1. AlInB6N4P4 in Pm: revPBE+D3 (remark: doubtful: it includes the strain energy of another functional's geometry) energy of mixing ΔE_mix (reference states: InB3N2P2 and AlB3N2P2, both in space group P21/m) 13.68 meV/atom